Computed values

- MgPd2Zn2Ga2 (R-3m, #166): r2SCAN meta-GGA unscreened plasma frequency 7.00 eV, RMS Fermi velocity 11.4 ×10⁵ m/s, λ × ρ_0 11.9 ×10⁻¹⁶ Ω m², plasma frequency along the direction where it is lowest 4.13 eV, Drude plasma energy (maximum over directions) 8.06 eV, electrical resistivity times electron mean free path (ρ·λ) for transport along the best axis 9.18 ×10⁻¹⁶ Ω m²
- ScNi4B4 (P42/nmc, #137): r2SCAN meta-GGA unscreened plasma frequency 3.80 eV, RMS Fermi velocity 2.88 ×10⁵ m/s, λ × ρ_0 11.6 ×10⁻¹⁶ Ω m², plasma frequency along the direction where it is lowest 3.62 eV, Drude plasma energy (maximum over directions) 3.90 eV, electrical resistivity times electron mean free path (ρ·λ) for transport along the best axis 11.4 ×10⁻¹⁶ Ω m²
- Sr2Au4Al3Ge (P-4m2): r2SCAN meta-GGA unscreened plasma frequency 4.70 eV, RMS Fermi velocity 7.11 ×10⁵ m/s, λ × ρ_0 16.4 ×10⁻¹⁶ Ω m², plasma frequency along the direction where it is lowest 1.83 eV, Drude plasma energy (maximum over directions) 5.61 eV, electrical resistivity times electron mean free path (ρ·λ) for transport along the best axis 11.6 ×10⁻¹⁶ Ω m²
- Ag3Sn (Pm-3m): r2SCAN meta-GGA unscreened plasma frequency 8.16 eV, RMS Fermi velocity 12.7 ×10⁵ m/s, λ × ρ_0 9.57 ×10⁻¹⁶ Ω m²
- La6Zn2Ga (Fmmm, #69): r2SCAN meta-GGA unscreened plasma frequency 3.51 eV, RMS Fermi velocity 4.54 ×10⁵ m/s, λ × ρ_0 19.2 ×10⁻¹⁶ Ω m², plasma frequency along the direction where it is lowest 3.19 eV, Drude plasma energy (maximum over directions) 3.78 eV, electrical resistivity times electron mean free path (ρ·λ) for transport along the best axis 16.9 ×10⁻¹⁶ Ω m²
- Ni2Pd2Zn3 (R-3m, #166): r2SCAN meta-GGA unscreened plasma frequency 5.16 eV, RMS Fermi velocity 5.17 ×10⁵ m/s, λ × ρ_0 10.1 ×10⁻¹⁶ Ω m², plasma frequency along the direction where it is lowest 4.93 eV, Drude plasma energy (maximum over directions) 5.27 eV, electrical resistivity times electron mean free path (ρ·λ) for transport along the best axis 9.85 ×10⁻¹⁶ Ω m²
- La2CuZnO6 (R-3, #148): r2SCAN meta-GGA unscreened plasma frequency 1.98 eV, RMS Fermi velocity 3.60 ×10⁵ m/s, λ × ρ_0 48.5 ×10⁻¹⁶ Ω m², plasma frequency along the direction where it is lowest 1.88 eV, Drude plasma energy (maximum over directions) 2.18 eV, electrical resistivity times electron mean free path (ρ·λ) for transport along the best axis 42.6 ×10⁻¹⁶ Ω m²
- Fe2Rh5Ge (Pbam, #55): r2SCAN meta-GGA unscreened plasma frequency 3.05 eV, RMS Fermi velocity 3.52 ×10⁵ m/s, λ × ρ_0 20.4 ×10⁻¹⁶ Ω m², plasma frequency along the direction where it is lowest 2.84 eV, Drude plasma energy (maximum over directions) 3.35 eV, electrical resistivity times electron mean free path (ρ·λ) for transport along the best axis 17.1 ×10⁻¹⁶ Ω m²
- YCo2CP (Cmcm, #63): r2SCAN meta-GGA unscreened plasma frequency 2.07 eV, RMS Fermi velocity 1.93 ×10⁵ m/s, λ × ρ_0 24.6 ×10⁻¹⁶ Ω m², plasma frequency along the direction where it is lowest 1.80 eV, Drude plasma energy (maximum over directions) 2.33 eV, electrical resistivity times electron mean free path (ρ·λ) for transport along the best axis 19.4 ×10⁻¹⁶ Ω m²
- Ni5Al3Si2 (Cmcm, #63): r2SCAN meta-GGA unscreened plasma frequency 4.65 eV, RMS Fermi velocity 5.60 ×10⁵ m/s, λ × ρ_0 13.7 ×10⁻¹⁶ Ω m², plasma frequency along the direction where it is lowest 3.05 eV, Drude plasma energy (maximum over directions) 6.33 eV, electrical resistivity times electron mean free path (ρ·λ) for transport along the best axis 8.36 ×10⁻¹⁶ Ω m²
- Ni5InSe8 (F-43m): r2SCAN meta-GGA unscreened plasma frequency 2.33 eV, RMS Fermi velocity 3.26 ×10⁵ m/s, λ × ρ_0 32.3 ×10⁻¹⁶ Ω m², transport spin polarization 100 %
- Ni2Zn (C2/m, #12): r2SCAN meta-GGA unscreened plasma frequency 4.82 eV, RMS Fermi velocity 4.19 ×10⁵ m/s, λ × ρ_0 10.9 ×10⁻¹⁶ Ω m², plasma frequency along the direction where it is lowest 4.31 eV, Drude plasma energy (maximum over directions) 5.33 eV, electrical resistivity times electron mean free path (ρ·λ) for transport along the best axis 10.3 ×10⁻¹⁶ Ω m²
- La5Rh2In (I4/mcm, #140): r2SCAN meta-GGA unscreened plasma frequency 2.34 eV, RMS Fermi velocity 2.77 ×10⁵ m/s, λ × ρ_0 27.4 ×10⁻¹⁶ Ω m², plasma frequency along the direction where it is lowest 1.86 eV, Drude plasma energy (maximum over directions) 2.54 eV, electrical resistivity times electron mean free path (ρ·λ) for transport along the best axis 23.7 ×10⁻¹⁶ Ω m²
- PtAu2Bi4 (Cmmm, #65): r2SCAN+rVV10 unscreened plasma frequency 4.91 eV, RMS Fermi velocity 7.64 ×10⁵ m/s, λ × ρ_0 16.7 ×10⁻¹⁶ Ω m², plasma frequency along the direction where it is lowest 3.96 eV, Drude plasma energy (maximum over directions) 5.59 eV, electrical resistivity times electron mean free path (ρ·λ) for transport along the best axis 13.3 ×10⁻¹⁶ Ω m²
- LaPdAuIn (R3m): r2SCAN meta-GGA unscreened plasma frequency 5.01 eV, RMS Fermi velocity 6.08 ×10⁵ m/s, λ × ρ_0 13.1 ×10⁻¹⁶ Ω m², plasma frequency along the direction where it is lowest 3.72 eV, Drude plasma energy (maximum over directions) 5.55 eV, electrical resistivity times electron mean free path (ρ·λ) for transport along the best axis 11.4 ×10⁻¹⁶ Ω m²
- TiCo2Au (P4/mmm, #123): r2SCAN meta-GGA unscreened plasma frequency 3.47 eV, RMS Fermi velocity 4.10 ×10⁵ m/s, λ × ρ_0 18.9 ×10⁻¹⁶ Ω m², plasma frequency along the direction where it is lowest 3.24 eV, Drude plasma energy (maximum over directions) 3.59 eV, electrical resistivity times electron mean free path (ρ·λ) for transport along the best axis 17.5 ×10⁻¹⁶ Ω m²
- MnFe3 (I4/mmm, #139): r2SCAN meta-GGA unscreened plasma frequency 4.60 eV, RMS Fermi velocity 4.04 ×10⁵ m/s, λ × ρ_0 12.4 ×10⁻¹⁶ Ω m², plasma frequency along the direction where it is lowest 4.55 eV, Drude plasma energy (maximum over directions) 4.69 eV, electrical resistivity times electron mean free path (ρ·λ) for transport along the best axis 12.2 ×10⁻¹⁶ Ω m²
- Ca3Co4Si4 (I-43m, #217): r2SCAN meta-GGA unscreened plasma frequency 2.25 eV, RMS Fermi velocity 2.18 ×10⁵ m/s, λ × ρ_0 23.2 ×10⁻¹⁶ Ω m²
- Ag3Ni(PO4)2 (C2/m): r2SCAN+U unscreened plasma frequency 1.27 eV, RMS Fermi velocity 1.72 ×10⁵ m/s, λ × ρ_0 55.4 ×10⁻¹⁶ Ω m², plasma frequency along the direction where it is lowest 0.93 eV, Drude plasma energy (maximum over directions) 1.62 eV, electrical resistivity times electron mean free path (ρ·λ) for transport along the best axis 36.3 ×10⁻¹⁶ Ω m²
- AuBe (P213, #198): r2SCAN meta-GGA unscreened plasma frequency 5.27 eV, RMS Fermi velocity 6.98 ×10⁵ m/s, λ × ρ_0 13.6 ×10⁻¹⁶ Ω m²
- BaPt2InSn (P4/nmm, #129): r2SCAN meta-GGA unscreened plasma frequency 4.19 eV, RMS Fermi velocity 6.37 ×10⁵ m/s, λ × ρ_0 18.7 ×10⁻¹⁶ Ω m², plasma frequency along the direction where it is lowest 2.33 eV, Drude plasma energy (maximum over directions) 4.86 eV, electrical resistivity times electron mean free path (ρ·λ) for transport along the best axis 14.1 ×10⁻¹⁶ Ω m²
- Ca12Ni6In (Im-3, #204): r2SCAN meta-GGA unscreened plasma frequency 2.34 eV, RMS Fermi velocity 3.52 ×10⁵ m/s, λ × ρ_0 32.4 ×10⁻¹⁶ Ω m², transport spin polarization -44 %
- Sc3CuAl (Cmcm, #63): r2SCAN meta-GGA unscreened plasma frequency 2.73 eV, RMS Fermi velocity 2.90 ×10⁵ m/s, λ × ρ_0 21.4 ×10⁻¹⁶ Ω m², plasma frequency along the direction where it is lowest 1.78 eV, Drude plasma energy (maximum over directions) 3.11 eV, electrical resistivity times electron mean free path (ρ·λ) for transport along the best axis 16.9 ×10⁻¹⁶ Ω m²
- Rh2MnAl (P4/mmm, #123): r2SCAN meta-GGA unscreened plasma frequency 4.29 eV, RMS Fermi velocity 4.76 ×10⁵ m/s, λ × ρ_0 13.8 ×10⁻¹⁶ Ω m², plasma frequency along the direction where it is lowest 4.09 eV, Drude plasma energy (maximum over directions) 4.66 eV, electrical resistivity times electron mean free path (ρ·λ) for transport along the best axis 12.1 ×10⁻¹⁶ Ω m²